Simulation summary

hybrid DFT (HSE06) predicts that VSn₂PtS₇Te [Cm] has a computed bandgap energy of 0.00 eV.
PET-OMat-S (machine-learned potential) predicts that the (010) surface of VMoAs₄ [Cm] (film thickness 9.8 Å) has a γ_surf of 1.32 J m⁻².
r2SCAN+D3(BJ) gives a Sc-for-Ga substitution (site 2 of 2) in beta-gallium(III) selenide [Cc] (on 1 of 20 sublattice sites) a computed max. energy gap near EF of 1.737 eV and a computed gap between the highest occupied and lowest unoccupied levels of 1.737 eV. When undoped Ga2Se3 (β, Cc) is measured, the band gap is 1.96 eV (300 K, indirect, electroabsorption).
DFT (r2SCAN) predicts that a film, in (101̄0) orientation, of Mg₃RhCu₂In₃ (≈13-Å-thick layer with the outermost In substituted by Cd, indices in the ordered crystal's lattice basis) has a workfunction of 4.02 eV.
SevenNet-l3i5 (machine-learned potential) gives a Li-for-Zn substitution in ZnSn₂ [Fm3̄m] (on 1 of 8 sublattice sites) a ΔE_sub of -0.92 eV.
DFT (r2SCAN) gives a Sb-for-Zn substitution in Zn₂Ti₃O₈ [C2/m] (on 1 of 4 sublattice sites) a ΔE_sub of 2.46 eV.
DFT-PBEsol predicts that Pt2Cu [R-3m] has a ΔEf of -0.08 eV per atom.
hybrid DFT (HSE06) predicts that a neutral S vacancy (next to 1 Mo and 2 Nb) in a sheet of VMoNbS6 (27-atom cell, from the pure elements) (remark: doubtful: it includes the strain energy of another functional's geometry) has an E_f of 3.09 eV.
vdW-DF2 predicts that a Fe-for-Ru substitution in YRu₄P₂ [P4₂/mnm] (on 1 of 16 sublattice sites) has a DOS within ~0.4 eV of EF of 0.780 states/eV per atom, a near-EF spin polarization of -0.65 %, a total spin moment per cell of 2.791 μB and a largest on-site spin moment of 2.170 μB.
DFT-PBEsol gives the (100) surface of Ni₃Cu₄ [C2/m] (film thickness 4.1 Å) a workfunction of 4.76 eV.
hybrid DFT (HSE06) predicts that the (010) surface of Hf3BSe3 [P21/m] (5.3 Å film) (remark: doubtful: it includes the strain energy of another functional's geometry) has a γ_surf of 1.69 J m⁻².
DFT (r2SCAN) predicts that the (101) surface of Ru₂PtGa₃ [P4/mmm] (film thickness 8.6 Å) has a workfunction of 4.09 eV.
DFT-PBEsol predicts that a neutral vacancy on the Al sublattice in YAlCO [R3̄m] (calculated in a cell of 32 atoms) has a computed max. energy gap near EF of 0.495 eV and a computed gap between the highest occupied and lowest unoccupied levels of 0.000 eV.
DFT (r2SCAN) predicts that Mg2ZnCdS4 [Cm] has a bulk modulus B0 of 64 GPa.
vdW-DF3-opt1 predicts that SrPbZr₃O₈ [Cm] (remark: doubtful) has a hole effective mass mh* harmonically averaged over directions of 1.356 m_e.
DFT (r2SCAN) predicts that CaCuAu₃Al₈ [C2/m] has a DOS within ~0.4 eV of EF of 0.235 states/eV per atom.
vdW-DF3-opt2 gives VMo₄ [R3̄m] a DOS within ~0.2 eV of EF of 0.538 states/eV per atom.
vdW-DF2 predicts that an atomically thin sheet of SbSe₂ [P3̄m1] (layer count 1) has a DOS within ~0.2 eV of EF of 0.840 states/eV per atom.
PET-MAD-S 1.6 (machine-learned potential) gives TiPtGa [P6₃/mmc] a ΔEf of -0.90 eV per atom.
rMS-RPBEl gives a neutral vacancy on the S sublattice (next to 1 Co and 3 Cr) in CuCoCr₄S₈ [F4̄3m] (28-atom supercell, referenced to the pure elements) (remark: doubtful: it includes the strain energy of another functional's geometry) an E_f of 2.29 eV.
DFT-PBEsol predicts that CaHf3N4 [P63/mmc] has a DOS within ~0.4 eV of EF of 0.232 states/eV per atom, an isotropic shear modulus μ (Hill approximation) of 152.8 GPa, a polycrystalline Young's modulus (Hill) of 372.8 GPa, a C11 of 437.6 GPa, a C12 of 116.8 GPa and a C13 of 115.5 GPa.
PBEsol0 gives a neutral Se-on-Te antisite (site 6 of 7) in ordered Sn₀.₁₂₅Ge₀.₈₇₅Se₀.₁₂₅Te₀.₈₇₅ [P1] (calculated in a cell of 32 atoms) a computed max. energy gap near EF of 0.770 eV and a computed gap between the highest occupied and lowest unoccupied levels of 0.770 eV.
N12 gives Ag₂GeS₂Se [Cmc2₁] (remark: doubtful) a hole effective mass mh* harmonically averaged over directions of 0.896 m_e.
DFT (r2SCAN) gives the (101̄0) surface of Sc₄IrCu₂Al [R3̄m] (film thickness 5.3 Å) a ⟨dNN⟩ of 2.636 angstrom, an extent of the slab's atomic coordinates along the surface normal of 4.403 angstrom and a minimum nearest-neighbour distance of 2.519 angstrom.